First-principles data

Zr6CoAs2 [P-62m]
functional: DFT (r2SCAN)
absorption of a small sphere in water (400 to 700 nm): 15 μm²/μm³
absorption of a small sphere in water (700 to 1350 nm): 4.2 μm²/μm³

SnY6Ge2S3 [C2/m, #12]
functional: DFT (r2SCAN)
absorption of a small sphere in water (400 to 700 nm): 17 μm²/μm³
absorption of a small sphere in water (700 to 1350 nm): 8.1 μm²/μm³

LaIrPdGe2 [P4/nmm]
functional: DFT (r2SCAN)
absorption of a small sphere in water (400 to 700 nm): 23 μm²/μm³
absorption of a small sphere in water (700 to 1350 nm): 5.6 μm²/μm³

Al8Rh2Ge [C2/m, #12]
functional: DFT (r2SCAN)
absorption of a small sphere in water (400 to 700 nm): 8.4 μm²/μm³
absorption of a small sphere in water (700 to 1350 nm): 3.7 μm²/μm³

GaPt2Sc2Ge3 [Cm, #8]
functional: DFT (r2SCAN)
absorption of a small sphere in water (400 to 700 nm): 12 μm²/μm³
absorption of a small sphere in water (700 to 1350 nm): 4.8 μm²/μm³

InCo2FeC [P4/mmm, #123]
functional: DFT (r2SCAN)
absorption of a small sphere in water (400 to 700 nm): 17 μm²/μm³
absorption of a small sphere in water (700 to 1350 nm): 5.4 μm²/μm³

LaBa2S3 [P-3m1, #164]
functional: r2SCAN+rVV10
absorption of a small sphere in water (400 to 700 nm): 5.5 μm²/μm³
absorption of a small sphere in water (700 to 1350 nm): 25 μm²/μm³

InSc2Sb [I-4m2, #119]
functional: DFT (r2SCAN)
absorption of a small sphere in water (400 to 700 nm): 12 μm²/μm³
absorption of a small sphere in water (700 to 1350 nm): 5.0 μm²/μm³

AgPt4B [C2/c, #15]
functional: DFT (r2SCAN)
absorption of a small sphere in water (400 to 700 nm): 20 μm²/μm³
absorption of a small sphere in water (700 to 1350 nm): 4.4 μm²/μm³

BiPt4Sr2As3 [P-4m2, #115]
functional: DFT (r2SCAN)
absorption of a small sphere in water (400 to 700 nm): 23 μm²/μm³
absorption of a small sphere in water (700 to 1350 nm): 6.9 μm²/μm³

SrMgAu2Al [I-4m2]
functional: DFT (r2SCAN)
absorption of a small sphere in water (400 to 700 nm): 26 μm²/μm³
absorption of a small sphere in water (700 to 1350 nm): 4.0 μm²/μm³

CoMoNbTi [F-43m, #216]
functional: DFT (r2SCAN)
absorption of a small sphere in water (400 to 700 nm): 7.8 μm²/μm³
absorption of a small sphere in water (700 to 1350 nm): 3.0 μm²/μm³

Mg4Pd15Bi [P4/mmm]
functional: DFT (r2SCAN)
absorption of a small sphere in water (400 to 700 nm): 16 μm²/μm³
absorption of a small sphere in water (700 to 1350 nm): 5.0 μm²/μm³

Sn4MoHf [I4/mcm, #140]
functional: DFT (r2SCAN)
absorption of a small sphere in water (400 to 700 nm): 11 μm²/μm³
absorption of a small sphere in water (700 to 1350 nm): 2.9 μm²/μm³

CrTi [P63/mmc, #194]
functional: DFT (r2SCAN)
absorption of a small sphere in water (400 to 700 nm): 11 μm²/μm³
absorption of a small sphere in water (700 to 1350 nm): 3.7 μm²/μm³

Au2CaSr [P4/mmm, #123]
functional: DFT (r2SCAN)
absorption of a small sphere in water (400 to 700 nm): 35 μm²/μm³
absorption of a small sphere in water (700 to 1350 nm): 7.5 μm²/μm³